## thermal ALD of CoSi₂ on Si-terminated CoSi₂(111) using CoH(PF₃)₄, SiCl₄ and H₂ in sequence, doses: 10 Pa for 2 s then 100 Pa for 10 s then 100 Pa for 10 s, with 5 s purges
a mean-field microkinetic model on r²SCAN+rVV10//rev-vdW-DF2 (worse than guessing on published processes) results
remark: this model missed its lab check; growth from the precursor alone may be false; no growth of CoSi2; that may be false, as this functional puts deposition too far uphill; not yet steady
net Co gain per ALD cycle at a substrate temperature of 400 °C: 0.0056 atoms/nm²
net Si gain per ALD cycle at a substrate temperature of 400 °C: 0.0053 atoms/nm²